Calculated properties

With HSE06 at r2SCAN's lattice, we obtain for substitutional N on the O site adjacent to a H interstitial in monoclinic hafnium oxide (charge +2, at a 3-fold site of O, C1 symmetry, local vibrational mode: the 3rd highest of 3, mainly a stretch of O-N) (remark: its lab check passed, but had no case like this) a harmonic vibrational wavenumber of 945 cm-1.

Calculations on the band of the symmetric N-H stretch of weakly hydrogen-bonded NH2 bonded to Al (6 modes per cell) at the reacting site before the step N-H* + HfCl4 → N-HfCl3* + HCl on AlN(10-10) with NH<sub>2</sub> and H coadsorbed one per site on all first-layer Al and N atoms respectively (cell covering 0.9 square nanometres) with HSE06-D3(BJ) yield an intensity-weighted ⟨ν̃_harm⟩ of 3491 cm-1.

With r2SCAN+rVV10, we obtain for the band of the antisymmetric C-H stretch of CH3 bonded to N (the higher in wavenumber of 2 such; 3 modes per cell) at the reacting site after the step Si-H* + HfCp(NMe2)3 → Si-Hf(C5H5)(NMe2)2* + HNMe2 on hydrogen-terminated silicon (100)-(2×1) with one hydrogen atom at each end of every dimer (cell covering 1.2 square nanometres) (remark: the product may have lower forms) an intensity-weighted ⟨ν̃_harm⟩ of 3079 cm-1, a band position with Morse anharmonic correction of 2945 cm-1 and a harmonic frequency with H replaced by D of 2278 cm-1.

With r2SCAN, we obtain for As on Si's site next to B on Si's site in alpha-quartz SiO2 in P3221 (charge 0, C1 symmetry, local vibrational mode: the 3rd highest of 3, in a phonon gap) (remark: its lab check passed, but had no case like this; the structure may be metastable in r2SCAN) a harmonic vibrational wavenumber of 938 cm-1 and a harmonic vibrational frequency with the defect's ¹¹B replaced by ¹⁰B of 952 cm-1.